Calculated properties

| Compound | Symmetry | Case | Functional | Remark | Result |
|---|---|---|---|---|---|
| the reaction 1/2 [Cu(Me-amd)]2(g) + 7/6 [AlI3]2(g) + 7/2 H2(g) → CuAl2(s) + 1/3 AlH2(Me-amd)(g) + 2/3 CH3CHNCH3(g) + 2/3 HCN(g) + 7 HI(g) | - | Me-amd: N,N'-dimethylacetamidinate | optB88-vdW//rev-vdW-DF2 | this method missed its lab check, putting depositions too far uphill | electronic contribution to the reaction energy 8.10 eV; reaction free energy ΔG(T = 200 °C, pi = 1 bar for each gas) 4.99 eV; reaction free energy ΔG(T = 300 °C, pi = 1 bar for each gas) 4.43 eV; reaction free energy ΔG(T = 400 °C, pi = 1 bar for each gas) 3.88 eV |
| a single Co adatom on one layer of pseudomorphic Pt on Ir(111) | - | - | r2SCAN+rVV10 | the added element's arrangement is assumed | nearest-neighbor Pt distance at the lowest-energy site 2.48 Å; vertical adatom height in the most favourable adsorption site, referenced to the clean surface's outermost atom 1.92 Å; Bader charge in the most favourable adsorption site 0.56 e; abs(μ_spin) on the adatom (Hirshfeld, lowest site) 2.29 Bohr magnetons; energy of the hcp hollow relative to the fcc hollow 0.036 eV |
| near-interfacial V_O in an amorphous Y2O3/SiO2 bilayer, both layers amorphous | - | distance to interface 1 = 2.7 Å, in a-Y2O3, Y coordination number 4 | HISS | one site in one model; the defect moves or rebonds away from this site; a lower structure may be missing; the same calculation in HSE06 missed its lab check | (+2/0) charge transition level above the a-Y2O3 VBM 4.53 eV |
| aqueous complexation of [Ti(H2O)6]³⁺ with the dianion C3H2O4²⁻ yielding [Ti(C3H2O4)(H2O)4]⁺ plus 2 H2O | - | ligand, in any protonation state: malonate | r2SCAN-D4/SMD//B3LYP-D4 with no outer waters | the same calculation in ωB97M-V/SMD missed its lab check; the method's mean absolute error on like measurements is 10.1 log units | log K for binding at 25 °C 26.4 |
| In2O3 (amorphous) | - | O atom (bonded to 4 In; 3.21 Å from the defect) at an O vacancy holding one H (charge +1; as H on metal; the missing O was bonded to 4 In; nearest metals In at 2.3 Å, In at 2.4 Å, In at 2.5 Å, In at 2.6 Å and In at 3.5 Å) | HSE06 on r2SCAN geometries | such values missed their lab check; a learned potential made the glass | NQCC C_Q for ¹⁷O 2.31 MHz |
| NbAl3 | I4/mmm | D022 structure, under a constant hydrostatic tension of 2 GPa, in tension along [001], other stresses relaxed, stress and strain counted from the hydrostatic state | DFT-r2SCAN | - | stiffness of the softest long-wavelength acoustic mode at a tensile strain of 12.5% 45.2 GPa; stiffness of the softest long-wavelength acoustic mode at a tensile strain of 15% 37.3 GPa |
| CH3C(CH2)(CH3)N adsorbed on Si-terminated TaSi2(10-12) with 15.7 × 10¹⁴ atoms/cm² of predeposited Si | - | surface cell area 1.53 nm² | rev-vdW-DF2 | this method missed its lab check on clean surfaces; the layer rearranges into a lower form than its reference; the layer has a lower arrangement that the search missed; the layer is metastable | E_form (ref. CH4(g), NH3(g), H2(g)) 1.53 eV |
| GaN | - | complex formed by zinc on the gallium site and interstitial fluorine, lowest-energy structure taken separately for each charge | DFT-HSE06 | not checked against measurements | minimum principal component of the elastic dipole tensor for q = 0 (positive = expansive) 9.9 eV; P2 (q = 0), elastic dipole tensor eigenvalue with P1 ≤ P2 ≤ P3 (positive for expansion) 12.1 eV; largest eigenvalue of the defect force-dipole tensor at charge 0 (positive when the defect expands the lattice) 22.0 eV |
| indium gallium oxide (amorphous, 3 In per 1 Ga) | - | O atom (bonded to 2 In and 1 Ga; to 3 In and 1 Ga without the defect; 2.70 Å from the defect) at an O vacancy (charge +2; the missing O was bonded to 2 In and 1 Ga; nearest metals Ga at 2.1 Å, In at 2.5 Å, In at 2.7 Å, In at 3.1 Å and In at 3.2 Å) | DFT-r2SCAN | such values missed their lab check; a learned potential made the glass; the sign means little, as η is near 1 | NQCC C_Q for ¹⁷O 5.00 MHz; quadrupolar asymmetry parameter ηQ 0.94 |
| polar orthorhombic (Pca21) Hf0.5Zr0.5O2 with Mg on 3.12% of the cation sites and Ta on 6.25% of the cation sites | - | stress-free, one quasi-random Zr15Hf14Ta2MgO64 cell, uniform polarization reversal through the tetragonal structure | r2SCAN+rVV10 | - | mean anion displacement between the two polarization states, relative to the cations 0.566 Å; effective charge of an anion over its travel -1.97 e |
| gas-phase ligand exchange NbH3Cp2 + Zn(C2H5)2 → NbH2(C2H5)Cp2 + ZnH(C2H5) | - | - | PBE0-D3(BJ)//ωB97X-D3(BJ) | not checked against measurements | enthalpy of reaction at 298 K 50.2 kJ/mol |
| bare (110)-oriented molybdenum surface | - | surface Mo atom (bonded to 10 Mo, and to C and Ru of the adsorbate; level with the adsorbate-free surface's top heavy atom) beside intact adsorbed (2,4-dimethylpentadienyl)(ethylcyclopentadienyl)ruthenium, 0.89 nm⁻² coverage | PBEsol ΔSCF on r2SCAN+rVV10 geometries | its lab check passed, but had no case like this; partly dissociated, with a bond stretched by over 18% | BE(Mo 3d5/2) relative to the Fermi edge with single-line experimental calibration 227.79 eV; Mo 3d5/2 BE shift from the substrate signal -0.11 eV |
| Ti3SiC2 | P63/mmc | cadmium diffusion by exchange with a vacancy, substituting for Si, as a complex with a vacant Si site | RPBE on r2SCAN geometries | not checked against measurements; activation energies built on it missed their lab check | barrier to migration parallel to the (001) plane 0.76 eV; highest saddle-point energy for solute jumps, relative to the most stable solute–vacancy pair 0.76 eV |
| amorphous Al2O3/amorphous In3GaZn2O8 heterostructure | - | Ga atom (bonded to 4 O at 1.91 to 2.08 Å and 1 N at 2.04 Å; bonded to the added N; 1.0 Å into the amorphous In3GaZn2O8 from the interface) at an O vacancy with added N (charge +1; 0.1 Å into the amorphous In3GaZn2O8 from the interface) in a stack | HSE06 ΔSCF | atoms' shifts narrowly missed their lab check; one small model of the interface | Ga 2p chemical shift from the average binding energy in the bulk-like region of the amorphous In3GaZn2O8 in the absence of the defect 0.58 eV |
| reaction HI* + Cl* → HCl* + I* on Ru(0001) precovered with 5.9 Cl per nm² | - | surface cell area 1.02 nm² | rev-vdW-DF2 | this method missed its lab check on clean surfaces' barriers; the barrier may be too low, as DFT didn't follow the whole path; DFT didn't follow the whole path | reaction barrier referenced to the separately adsorbed reactants 0.62 eV; activation barrier for the back reaction starting from separately adsorbed products 1.14 eV |
| low-density amorphous InGaZnO4 (5.53 g/cm³) | - | O atom (neighbours Ga at 1.81 Å (which has 4 O), Zn at 2.11 Å (4 O), In at 2.24 Å (4 O), In at 2.49 Å (5 O); 2.14 Å from the defect) at an O vacancy (charge +2; the missing O was bonded to 2 In and 1 Ga; nearest metals In at 2.2 Å, Ga at 2.3 Å, In at 2.4 Å, In at 3.3 Å and Ga at 3.6 Å), broadening width 1 eV, energies corrected to reproduce the experimental peak in ZnO | r2SCAN with half a core hole | such values missed their lab check; a learned potential made the glass | E_onset (O K-edge, σ = 0.25 Mb) 531.62 eV; E_centroid (O K-edge XAS, 528–548 eV) 538.38 eV; X-ray absorption peak energy Ep (O K edge, 1st of 4 peaks) 535.1 eV; absorption peak position E_peak at the O K edge (peak 2 of 4) 538.0 eV; O K-edge XAS peak energy E_peak (3rd of 4) 542.8 eV; O K-edge XANES peak energy (peak 4 of 4) 546.4 eV |
| MFM capacitor of wurtzite-structure Al0.67Sc0.33N (0001) on Mo(110) and under W(110), with the electrodes shorted | - | 8 cation planes thick, ordered alloy with zigzag chains of the rarer cation, bcc Mo and bcc W strained to fit the film, abrupt single-domain model, polarized toward the top interface | PBEsol with a finer k-mesh on r2SCAN+rVV10 geometries | the same calculation in HSE06 missed its lab check | electron barrier Φe at the interface with negative bound polarization charge 0.86 eV; φBn at the interface where P points from the film into the electrode 1.23 eV; hole barrier height for polarization directed away from the interface 2.01 eV; φBp at the interface where P points from the film into the electrode 1.64 eV |
| amorphous 3:1:1 indium-gallium-zinc oxide | - | Zn atom (bonded to 4 O; 3.91 Å from the defect) at an O vacancy (charge 0; the missing O was bonded to 3 In and 1 Zn; nearest metals In at 2.0 Å, In at 2.1 Å, Zn at 2.5 Å, In at 2.7 Å and Zn at 2.9 Å) | LAK on r2SCAN geometries | such values missed their lab check; a learned potential made the glass; it may ionize in a larger cell | ⁶⁷Zn quadrupolar coupling constant C_Q 15.7 MHz |
| aqueous Si(OH)3-Ge(SiH3)3 + HF2⁻ reaction (Si–Ge cleavage, SiGe cluster model) | - | explicit solvation by 3 further H2O, 1 mol dm⁻³ etchant, by an associative mechanism | ωB97M-V/SMD//B3LYP-D4 | this method missed its lab check; ωB97M-V's barriers for Ge and SiGe are far above those from measured etch rates | gas-phase electronic contribution to ΔG‡ at 25 °C -108.7 kJ/mol; implicit-solvent correction to the activation free energy at 25 °C 86.7 kJ/mol; vibrational zero-point term in the activation Gibbs energy at T = 25 °C 10.6 kJ/mol; thermal enthalpy component of the free energy barrier at 25 °C -3.8 kJ/mol; ΔG‡ − ΔH‡ at 25 °C (entropic term, −TΔS‡) 62.8 kJ/mol |
| aqueous SiF3-N(CH3)2 + HF2⁻ reaction (Si–N cleavage, SiCN cluster model) | - | explicit solvation by 3 further H2O, 1 mol dm⁻³ etchant, by an associative mechanism | PBE0-D3(BJ)/SMD//B3LYP-D4 | this method missed its lab check | complexation free energy at 25 °C (reactant complex minus separated reactants) 33.1 kJ/mol; Gibbs free energy of the first transition state (Si-F bond formation and H transfer) relative to the separated reactants at 25 °C 43.0 kJ/mol; ΔG for forming the first intermediate, an adduct, from the separate reactants at 25 °C -1.5 kJ/mol; TS2 free energy vs. free reactants (2 H transfers, 25 °C) 3.8 kJ/mol; ΔG(IM2) relative to isolated reactants (adduct, T = 25 °C) -50.9 kJ/mol; ΔG(TS3, Si–F formation) vs. separated reactants at 25 °C -31.3 kJ/mol |
| B/P co-doped amorphous silica (3 B and 2 P per 14 Si, Si28B6P4O75 supercell) | - | reaction B-O + CH3OH → B-OCH3 + H-O of one molecule with one B-O bond, at a single typical bond 1.35 Å long, where the attacked boron has 3 B–O bonds and the leaving oxygen has 1 O–B and 1 O–Si bonds 149° apart | rev-vdW-DF2 on r2SCAN+rVV10 geometries | not checked against measurements; the glass is a bond-switching model; the energy may include a settling of the glass | initial-state energy (molecule next to the bond) referenced to the free gas and the bare glass 0.12 eV |
| additional O atom in a-W64B20N16 | - | ensemble average over cells, no zero-point contribution | DFT-r2SCAN | not checked against measurements; an unconverged hop may be higher; for H in metallic glasses such barriers are mostly above the measured ones; a learned potential made the glass | activation energy for permeation per atom relative to triplet O2 gas -0.37 eV |
| c-BP | - | interstitial nitrogen, net charge -1 e | DFT-r2SCAN | - | d(N–B) to the closest B atom 1.40 Å; d(N–P) to the closest P atom 1.55 Å; 2nd shortest N-P interatomic distance around N 2.28 Å; 2nd shortest N-B interatomic distance around N 2.41 Å |
| h-BN | P63/mmc | C on N's site next to a vacancy of B, at the measured lattice, charge -1, spin 1/2, about C1 symmetry, nucleus: B with 2 N at 1.40 to 1.45 Å and 1 C at 1.56 Å, 1.56 Å from the atom with the most spin | DFT-HSE06 | a lower, rearranged state exists; in a test radical the isotropic part was over 25% off the all-electron value | ¹¹B isotropic HFCC -17.5 MHz; axial part b of the boron-11 hyperfine tensor (where A∥ = a + 2b) 3.37 MHz |